Computed values

orthorhombic Ti5AuZn6 [Immm, #71] by r2SCAN => principal EFG component Vzz at the Au site 12.8 ×10²¹ V/m², electric field gradient asymmetry η at the gold nucleus 0.36, Au quadrupolar coupling magnitude 170 MHz, highest NQR transition frequency for Au 86.6 MHz
triclinic Na2AgICl6 [P1, #1] by r2SCAN+rVV10 shifted to the HSE06 gap => coefficient of direct absorption for 589 nm light 19 per μm